[MS2] HgZnSeS (R3m, rhombohedral), superlattice with a 1 + 1 repeat (remark: doubtful: so small a gap may close between the k-points): calculated band-gap energy = 0.1 eV
[LAK] AuCuSn (I4/mmm, tetragonal): N(E) within ~0.4 eV of E_F = 0.285 states/eV per atom
[DFT-PBE] lithium tellurite (Cc, monoclinic) (remark: doubtful: it includes the strain energy of another functional's geometry): E_form = -1.4 eV per atom
[DFT (LDA)] HfTiPdZn (P4mm), 1 + 1 superlattice: N(E) within ~0.4 eV of E_F = 0.934 states/eV per atom
[DFT-PBEsol] CoRhNi2Cu2 (P3m1, trigonal), superlattice with a 1 + 1 repeat: V/N = 11 Å^3/atom
[hybrid DFT (HSE06)] BiSbSeTe2, two-dimensional (2D) nanosheet: calculated min. direct gap = 1.454 eV
[PBEsol+D3(BJ)] In2SeS, two-dimensional (2D) nanosheet, bilayer, 180° twist, S on top of In (remark: doubtful): E_vac − E_VBM = 5.7 eV
[DFT-PBE] NaLiTaNbO6 (R3), 2 + 2 superlattice: hole conductivity effective mass (directional harmonic mean) = 2.472 m₀
[vdW-DF-cx] HfZrO4 (Pc): V/N = 12 Å^3/atom
[HSE06@PBE] tin(IV) selenide, two-dimensional (2D) nanosheet: calculated band-gap energy = 1.5 eV
[DFT-PBE] AlGaPSb (Pm), 1 + 1 superlattice: bulk modulus K = 58 GPa
[DFT-PBEsol] WGeSi (I4mm, tetragonal): E_form = -0.2 eV per atom
[DFT (r2SCAN)] Ir4Pd3Au3 (Pmmm, orthorhombic), superlattice with a 1 + 1 repeat: N(E) within ~0.4 eV of E_F = 1.212 states/eV per atom
[PBE+D3(BJ)] ZrSeTe (C2/m, monoclinic): D_calc = 6.194 g cm⁻³, mean distance to the closest neighbouring atom = 2.745 Å, lattice parameter a = 14.19 Å, b-axis lattice constant = 3.802 Å, c-axis length = 6.602 Å, cell angle beta (conventional cell) = 116.3 degrees
[DFT-PBEsol] ScInB2N4 (P3m1, trigonal), superlattice with a 1 + 1 repeat: V/N = 10 Å^3/atom
[PET-MAD-S 1.6 (machine-learned potential)] HfWN2 (P-6m2, hexagonal): second-order elastic constant C44 = 176.3 GPa, max. Γ phonon freq. (computed cell) = 647.6 cm⁻¹, Poisson's ratio from the Hill-averaged bulk and shear moduli = 0.250, longitudinal wave speed c_L in a polycrystal = 5.801 km s⁻¹, transverse wave speed c_T in a polycrystalline solid = 3.351 km s⁻¹, Debye temperature from elastic constants = 504.0 K